Simulation summary

ScY2LuO6 [P3m1, no. 156]; HSE06; ΔHf -3.62 eV/atom
Na2YScSeS3 [Pm, no. 6]; PBEsol; ΔHf -1.79 eV/atom
Ca2MnAg3Ge4 [C222, no. 21]; PBEsol; ΔHf -0.33 eV/atom
TiWCu [P4/nmm, no. 129]; optPBE-vdW; ΔHf -0.13 eV/atom
PtZnGe4N4 [P42/mcm, no. 132]; HSE06; ΔHf 0.97 eV/atom
GaAlNSb [Pmc21, no. 26]; PET-OMAD-S (machine-learned potential); ΔHf -0.27 eV/atom
In4BSb5 [R3m]; PBEsol; ΔHf 0.19 eV/atom
ZrSn2Se4Te2 [P3m1]; r²SCAN+rVV10+SOC; ΔHf -0.67 eV/atom
Zr8AsP3 [I4mm, no. 107]; r²SCAN; ΔHf -1.07 eV/atom
RbAcSe2 [P63/mmc, no. 194]; r²SCAN+D4; ΔHf -2.09 eV/atom
Nb2PtNi [P4/mmm, no. 123]; rSCAN; ΔHf -0.42 eV/atom
Pb2BiNbO6 [P4/mmm, no. 123]; r²SCAN+rVV10 (remark: doubtful: it includes the strain energy of another functional's geometry); ΔHf -1.64 eV/atom
HfNi2Si2 [I4/mmm, no. 139]; RPA@r²SCAN; ΔHf -0.66 eV/atom
Sc4InYN6 [C2/m, no. 12]; PET-OMat-S (machine-learned potential); ΔHf -1.53 eV/atom
silver gallium ditelluride [R-3m, no. 166]; r²SCAN+D4; ΔHf -0.16 eV/atom [observed: AgGaTe2 (I-42d): formation enthalpy -140.2 kJ/mol, or -0.3633 eV/atom]
Cd3AlB8 [P6/mmm, no. 191]; r²SCAN+rVV10; ΔHf 0.33 eV/atom
Pt5Li [P4/mmm, no. 123]; r²SCAN; ΔHf -0.16 eV/atom
HfTaN [Cmmm, no. 65]; r²SCAN-L; ΔHf -1.08 eV/atom
Ti3Ir2Pd [P4/mmm, no. 123]; HSE06 (remark: doubtful: it includes the strain energy of another functional's geometry); ΔHf -0.87 eV/atom
CsKAg2Te2 [P-3m1, no. 164]; PBEsol; ΔHf -0.62 eV/atom
Sr2Ag6AlGa3 [P-6m2, no. 187]; PET-OMat-S (machine-learned potential); ΔHf -0.26 eV/atom
ScPd2Ag [P4/mmm]; PET-OMat-S (machine-learned potential); ΔHf -0.68 eV/atom
Ti10CdIn [C2/m, no. 12]; HSE06; ΔHf -0.02 eV/atom
NbZnPt2 [P4/mmm, no. 123]; PBEsol; ΔHf -0.36 eV/atom
Sn2Cd2SeTe3 [R3m, no. 160]; r²SCAN+rVV10+SOC (remark: doubtful: it includes the strain energy of another functional's geometry); ΔHf -0.37 eV/atom
purple plague (AuAl2) [Fm-3m]; LAK (remark: doubtful: it includes the strain energy of another functional's geometry); ΔHf -0.37 eV/atom [observed: formation enthalpy -30.2 kcal/mol (298 K)]
HfIrCoAl [F-43m, no. 216]; HSE06; ΔHf -1.00 eV/atom
Ti5Co [P4/mmm]; HSE06; ΔHf -0.11 eV/atom
Al2GaSb3 [R3, no. 146]; PBEsol; ΔHf -0.11 eV/atom
MgVI4 [R-3m]; SCAN+rVV10 (remark: doubtful: it includes the strain energy of another functional's geometry); ΔHf -1.25 eV/atom
Ti3Ge [Pm-3m]; r²SCAN; ΔHf -0.42 eV/atom
Sn2Pb5Si [P3m1, no. 156]; r²SCAN; ΔHf 0.24 eV/atom